Q: What does DFT-r2SCAN give for Ta substituting for Ti in LiNbO3-type ZnTiO3 (R3c) (1 in 14)?
A: The lattice constant a is 5.095 Å, the lattice constant c is 13.76 Å, the mean distance from the doped site to its 3 nearest neighbours is 1.921 Å and the change in volume per atom is 0.555 %.

Q: What does DFT-PBEsol give for a (110)-oriented cubic RuPdGa2 surface (Fm-3m) (slab thickness = 10.7 Å)?
A: The work function is 4.89 eV.

Task: estimate the DFT-HSE06 result for a (001)-oriented orthorhombic ScZr2Bi surface (Cmcm) (slab thickness = 8.5 Å).
Answer: theoretical band gap 0.00 eV

Task: estimate the DFT-r2SCAN result for the point defect S_N (site 2 of 2) in trigonal Ta2N (P-31m) (sublattice concentration 1/9).
Answer: substitution energy 3.15 eV

Task: estimate the DFT-r2SCAN result for a (110)-oriented tetragonal ordered RuGe0.25Si0.75 surface (P4/mmm) (slab thickness = 8.3 Å).
Answer: mean distance to the nearest neighbour 2.480 Å, distance between the film's outermost nuclei 6.848 Å and shortest distance between two atoms 2.422 Å

Q: What does Stillinger-Weber (force field) give for Cd2Hg2ZnSe3S2 (Cm)?
A: The transverse speed of sound in a polycrystal is 2.105 km/s and the elastic Debye temperature is 237.5 K.

Task: estimate the HLE17 result for Al substituting for Cr in rock-salt CrN (Fm-3m) (25% Al) (remark: not the ground state).
Answer: density of states within about 0.4 eV of the Fermi level 0.154 states/eV per atom, spin polarisation near the Fermi level 97.58 %, net spin moment of the cell 9 μB and largest spin moment on one atom 3.026 μB

Task: estimate the DFT-r2SCAN result for the point defect Ga_Bi in tetragonal Bi2O2Te (I4/mmm) (sublattice concentration 1/10).
Answer: density of states within about 0.4 eV of the Fermi level 0.039 states/eV per atom

Q: What does DFT-r2SCAN give for tetragonal MgHfBi (P4/nmm)?
A: The formation energy is -0.31 eV per atom.

Q: What does SevenNet-l3i5 (machine-learned potential) give for Rh4Ni (I4/m)?
A: The formation energy is 0.06 eV per atom.

Q: What does MS-PBEl give for the point defect Ag_Pb^{0} in tetragonal Cs2AgPbCl6 (I4/m) (pure-element reservoirs, 40-atom supercell) (remark: doubtful: it includes the strain energy of another functional's geometry)?
A: The formation energy is 2.24 eV.

Task: estimate the DFT-r2SCAN result for a (100)-oriented tetragonal HfNbAg surface (P4/nmm) (slab thickness = 6.8 Å).
Answer: mean distance to the nearest neighbour 2.811 Å, distance between the film's outermost nuclei 5.263 Å and shortest distance between two atoms 2.764 Å

Task: estimate the DFT-HSE06 result for a neutral Y vacancy (12-fold site) in Y4O (Pm-3m) (35-atom cell).
Answer: density of states within about 0.4 eV of the Fermi level 0.974 states/eV per atom

Task: estimate the rev-vdW-DF2 result for monoclinic Al5GaSe6 (Cm).
Answer: hole mass (harmonic mean over directions) 0.366 m_e

Q: What does DFT-PBEsol give for ScZr4In (Cmmm)?
A: The density of states within about 0.2 eV of the Fermi level is 1.161 states/eV per atom, the shear modulus (Hill average) is 32.51 GPa, the Young's modulus (Hill average) is 86.83 GPa, the Poisson's ratio (Hill average) is 0.336, the longitudinal speed of sound in a polycrystal is 4.462 km/s and the transverse speed of sound in a polycrystal is 2.220 km/s.

Q: What does DFT-HSE06 give for the point defect V_Pd^{0} (next to 2 Au, 1 Ca and 6 Pd) in orthorhombic CaPd3Au (Imma) (pure-element reservoirs, 30-atom supercell) (remark: doubtful: it includes the strain energy of another functional's geometry)?
A: The formation energy is 0.94 eV.

Q: What does revTPSS give for tetragonal In2Sb4O8BrCl (I4/mmm)?
A: The hole mass (harmonic mean over directions) is 0.682 m_e.

Q: What does DFT-r2SCAN give for the (100) surface of In5GaSb6 (C2) (13.7 Å film)?
A: The mean distance to the nearest neighbour is 2.767 Å, the distance between the film's outermost nuclei is 12.15 Å and the shortest distance between two atoms is 2.670 Å.

Q: What does DFT-HSE06 give for a (10-11) surface slab of Rb2HfCl6 (film thickness ~12 Å, {111}-oriented with respect to the parent cubic axes, Tl in place of the outermost Rb)?
A: The theoretical smallest direct gap is 5.364 eV.

Task: estimate the DFT-HSE06 result for the point defect Ge_Sb (site 2 of 2) in monoclinic RbKSb2S4 (C2) (sublattice concentration 1/8).
Answer: lattice constant a 8.921 Å, lattice constant b 9.804 Å, lattice constant c 6.856 Å, mean distance from the doped site to its 4 nearest neighbours 2.409 Å and change in volume per atom -0.176 %

Q: What does DFT-HSE06 give for the point defect Hf_Ta (site 2 of 2) in hexagonal SrTa4O11 (P6322) (sublattice concentration 1/8)?
A: The lattice constant a is 6.331 Å, the lattice constant c is 12.33 Å, the mean distance from the doped site to its 6 nearest neighbours is 2.082 Å and the change in volume per atom is 2.103 %.

Task: estimate the PBE0@PBE result for a sheet of WMoS3Se (remark: doubtful).
Answer: electron affinity 3.58 eV

Q: What does HISS give for the (001) surface of Ta6Cr5Mn (Immm) (13.0 Å film)?
A: The density of states within about 0.2 eV of the Fermi level is 0.704 states/eV per atom.

Q: What does r²SCAN+D3(BJ) give for a (010)-oriented monoclinic AgCuGeSe3 surface (Cc) (slab thickness = 6.0 Å)?
A: The work function is 5.40 eV.